First-principles data

Within ωB97M-V/SMD//B3LYP-D4 with no outer waters, Au(C<sub>2</sub>H<sub>3</sub>N<sub>3</sub>)<sub>2</sub>⁺ (aq) (linear, singlet, ligand bound by 2 ring N, protonated at ring N ×2; ligand, in any protonation state: 1,2,4-triazole) is found to have a partial charge on Au from IAO population analysis of 0.51 e, a mean intrinsic atomic orbital charge per 1,2,4-triazole ligand of 0.25 e and a partial charge on the most positive H atom from intrinsic atomic orbital analysis of 0.394 e.